Calculated properties

dilithium peroxide (P63/mmc), started as wurtzite by PBEsol => atomic volume 9 Å³/atom
Hf3ZrNi4Ga2Sb2 (C2), -1.2% uniaxial strain along [001] by HSE06 => atomic volume 17 Å³/atom
SnReSe4 (C2/m) by r2SCAN+rVV10 => atomic volume 24 Å³/atom
ordered Ga0.75Al0.25P0.25As0.75 (Pmm2) by HSE06 => atomic volume 22 Å³/atom
Y4AuZn (P4/mmm) by PBEsol => atomic volume 25 Å³/atom
C4H6N6Se3 (C2/c) by rVV10 => atomic volume 12 Å³/atom
Ge5Se7 (C2/m), +1% uniaxial strain along [100] by SevenNet-0 (machine-learned potential) => atomic volume 26 Å³/atom
PtCoO2 (R-3m), -2% uniaxial strain along [1-100] by r2SCAN => atomic volume 10 Å³/atom